DFT results

We ran DFT (PBEsol) on rock-salt barium telluride (uniaxial [001] strain of +3.6%) and found that its lowest optical phonon at the zone centre (negative if imaginary) is 68.07 cm⁻¹, its mean electronic relative permittivity is 6.180 and its long-wavelength refractive index (mean over directions) is 2.486. Measurements on unstrained BaTe (Fm-3m) find a refractive index of 2.44 (at 589 nm). Measurements on unstrained BaTe (rock-salt, Fm-3m) find an electronic permittivity of 5.3.
When a two-dimensional (2D) nanosheet of Mo2S3Se is calculated with r2SCAN meta-GGA (remark: doubtful), the electron affinity is 3.88 eV.